First-principles data

Q: What does MEAM (force field) give for Cu2Ni [I4/mmm] (biaxially strained by +1.6% in the (001) plane, cell otherwise fixed)?
A: The softest optical mode frequency at q = 0 (negative if unstable) is 134.7 cm^-1.

Task: estimate the PET-OMat-S (machine-learned potential) result for BaSrV2O6 [P4/mmm].
Answer: softest optical mode frequency at q = 0 (negative if unstable) -245.5 cm^-1

Q: What does r2SCAN+D4 give for AlBiO3 [R-3] (+1.2% biaxial strain in the (0001) plane)?
A: The softest optical mode frequency at q = 0 (negative if unstable) is 110.3 cm^-1.

Q: What does rSCAN give for CaF2-type NiSi2 (under an applied pressure of 16 GPa)?
A: The softest optical mode frequency at q = 0 (negative if unstable) is 366.4 cm^-1.

Task: estimate the rVV10 result for CPbSiSn [R3m].
Answer: softest optical mode frequency at q = 0 (negative if unstable) 29.74 cm^-1

Task: estimate the rVV10 result for ordered W0.5Mo0.5Se2 [P-6m2].
Answer: softest optical mode frequency at q = 0 (negative if unstable) 22.45 cm^-1

Task: estimate the PET-OMat-S (machine-learned potential) result for PdCo7Si4 [Pmm2].
Answer: softest optical mode frequency at q = 0 (negative if unstable) -122.8 cm^-1

Task: estimate the PBE result for ordered Ga0.75Al0.25 [P4/mmm].
Answer: softest optical mode frequency at q = 0 (negative if unstable) 29.63 cm^-1

Q: What does LDA give for Cl3KNa2 [Immm]?
A: The softest optical mode frequency at q = 0 (negative if unstable) is 80.95 cm^-1.

Task: estimate the PBEsol result for Hg2La [P6/mmm].
Answer: softest optical mode frequency at q = 0 (negative if unstable) 47.34 cm^-1

Q: What does AM05 give for C2MoTa [P4/mmm]?
A: The softest optical mode frequency at q = 0 (negative if unstable) is 142.6 cm^-1.

Task: estimate the PBE result for C2HfNb [P-6m2] (keeping the TiNbC2 lattice).
Answer: softest optical mode frequency at q = 0 (negative if unstable) 116.2 cm^-1

Task: estimate the MACE-MPA-0 (machine-learned potential) result for EuZn2PAs [P3m1].
Answer: softest optical mode frequency at q = 0 (negative if unstable) 77.46 cm^-1

Q: What does PBEsol give for ordered Si0.5Ge0.5 [P3m1] (ε_biax = +1% in the (10-10) plane)?
A: The softest optical mode frequency at q = 0 (negative if unstable) is 62.95 cm^-1.

Task: estimate the PET-OMAD-S+D3(BJ) (machine-learned potential) result for Al2As5B2In4Sb3 [P1].
Answer: softest optical mode frequency at q = 0 (negative if unstable) 36.19 cm^-1

Q: What does rev-vdW-DF2 give for wurtzite CdSe [P63mc] (+2% uniaxial strain along [0001], other dimensions held)?
A: The softest optical mode frequency at q = 0 (negative if unstable) is 40.03 cm^-1.